{"formula": "Hg2MgSe3", "sg": "Imm2", "xc": "r²SCAN+rVV10 and r²SCAN", "maximum longitudinal piezoelectric stress coefficient [C/m²]": 0.38, "maximum longitudinal piezoelectric coefficient d33* [pC/N]": 9.4, "highest piezoelectric d constant for shear deformation [pC/N]": 17.2, "absolute value of the hydrostatic piezoelectric charge coefficient [pC/N]": 0.1, "largest longitudinal open-circuit electric field per unit uniaxial stress [mV m/N]": 68.2, "largest squared thickness coupling factor [%]": 1.3}
{"formula": "Ta5Ni4P4", "sg": "I4/m", "xc": "r2SCAN meta-GGA", "mean on-site force constant Φii of Ta [N/m]": 237, "mean on-site force constant Φii of Ni [N/m]": 162, "mean on-site force constant Φii of P [N/m]": 256}
{"formula": "SrV(PO4)2", "sg": "C2/m", "xc": "HSE06 hybrid DFT", "high-frequency dielectric constant": 3.29, "refractive index n": 1.81, "birefringence Δn": 0.146, "normal-incidence reflectivity from ε∞": 0.084, "clamped-ion polarisability [Å³ per formula unit]": 15.7}
{"formula": "Na2BaSi2O6", "sg": "P21", "xc": "r2SCAN meta-GGA", "Si–O nearest-neighbor distance [Å]": 1.60, "Na–O nearest-neighbor distance [Å]": 2.27, "Ba–O nearest-neighbor distance [Å]": 2.68}